MgO (Fm-3m), Fe on the Mg site, charge +2, spin 2, about D4h symmetry, nucleus: Mg with 6 O at 2.06 to 2.14 Å, 3.01 Å from the atom with the most spin, mean of 4 alike by HSE (remark: the isotropic part lacks core polarization) => ²⁵Mg isotropic hyperfine coupling constant -0.36 MHz, axial component b of the ²⁵Mg hyperfine tensor (A∥ = A_iso + 2b) -0.19 MHz